DFT results

DFT (PBEsol) run on hexagonal CaZnGe (space group P6_3/mmc, hexagonal) finished: energy of formation = -0.6 eV per atom